formula  case  theory  remark  result
a-SiO2 with a surface OH coverage of 4.1 per nm²  reaction O-H* + TiCl4 → O-TiCl3* + HCl at a full inhibitor layer of bis(dimethylamino)dimethylsilane (bound by SiMe2(NMe2)2 + H* → SiC4H12N* + C2H7N; 2.1 per nm²), less one molecule per cell,, A = 1.45 nm² per cell  optB88-vdW//r2SCAN+rVV10  not checked against measurements; one patch of a glass that a learned potential made; the reference layer relaxed to a lower form; the slab has a lower form  energy of the adsorbed products relative to the separated reactants -0.19 eV; reaction energy including product desorption, relative to the separated reactants 0.10 eV
stepped (0001) surface of 4H-SiC (bilayer step height), all other surface sites capped by H  reaction SiH3* → SiH2* + H* (decomposition of an adsorbed fragment; the group's H moves to a surface C atom that is two bonds from its site) at two neighbouring atoms of a step's edge (C-SiH3 and bare C), A = 2.62 nm² per surface cell  HSE06-D3(BJ)//r2SCAN+rVV10  not checked against measurements  reaction energy -0.81 eV
Al(CH3)Cl* fragmentation step giving AlCl* + CH3* on an Ni(111) slab  -  optB88-vdW//rev-vdW-DF2  this method puts whole depositions too far uphill  energy of reaction with all species adsorbed separately -0.05 eV
surface reaction H2_ads + O_ads → OH_ads + H_ads on Ru(10-15)  -  optB88-vdW//rev-vdW-DF2  not checked against measurements  energy of reaction with all species adsorbed separately -0.29 eV